MS1 gives Si-site Sn (site 5 of 5) in triclinic CaSi2O5 (site fraction 1/8) (remark: doubtful: it includes the strain energy of another functional's geometry) a substitution energy of 5.19 eV.

LDA gives Ca4Au3Bi (R-3m) a density of states within about 0.4 eV of the Fermi level of 0.481 states/eV per atom.

r²SCAN gives the (100) surface of Ti2PdSi2 (P4/mbm) (12.4 Å film) a surface energy of 2.15 J/m².

r²SCAN predicts that Ba2NiGe (R3m) has a lattice constant a of 4.333 Å and a lattice constant c of 26.88 Å.

HSEsol predicts that Zr-site Zn in scheelite-type ZrGeO4 (site fraction 1/8) has a calculated widest gap near the Fermi level of 4.878 eV, a calculated gap between filled and empty levels of 0.100 eV, a net spin moment of the cell of 2 μB and a largest spin moment on one atom of 0.246 μB.

PET-OMat-S (machine-learned potential) predicts that Nb2Ru3Cu3 (P-3m1) has a bulk modulus of 187 GPa.

HLE16 gives Ag2SiSe3 (Cmc21) a hole mass (harmonic mean over directions) of 1.054 m_e.

rev-vdW-DF2 predicts that CaSnGeP2 (R3m) has an onset of strong absorption (10 per μm) of 0.906 eV, a reflectance at 589 nm of 45.77 %, an extinction coefficient at 589 nm of 1.506, a refractive index at 193 nm of 0.624 and an extinction coefficient at 193 nm of 2.068.

HSE06 gives CrCaO3(001) surface (Pnma) (10.5 Å slab) (remark: not the ground state; doubtful) an electron affinity of 6.12 eV.

r2SCAN+D3(BJ) predicts that SnTiZrS6 (P1) has a hole mass (harmonic mean over directions) of 0.911 m_e.

PET-OMAD-S (machine-learned potential) predicts that CaY2Cu (P4/mmm) has a lowest optical phonon at the zone centre (negative if imaginary) of 80.85 cm⁻¹.

optB88-vdW predicts that AuTaHf(100) surface (P4/nmm) (5.1 Å slab) has a density of states within about 0.2 eV of the Fermi level of 1.079 states/eV per atom.